α-aluminum oxide, defect pair of Ge at the Al position and a vacant Al site, charge 0, spin 1, about C1 symmetry, nucleus: Al with 6 O at 1.84 to 1.99 Å, 1.87 Å from the atom with the most spin, mean of 2 alike by r2SCAN on HSE06 geometries (remark: the ground state is unsure) → quadrupole coupling constant CQ(²⁷Al) -1.76 MHz, net spin within the atom's Voronoi cell -0.005 electrons
aluminum nitride, P at the N position, charge +1, spin 1/2, about C3v symmetry, nucleus: Al with 4 N at 1.86 to 1.92 Å, 4.79 Å from the atom with the most spin, mean of 3 alike by DD-PBE0 on HSE06 geometries (remark: the sign means little, as η is near 1) → quadrupole coupling constant CQ(²⁷Al) 5.39 MHz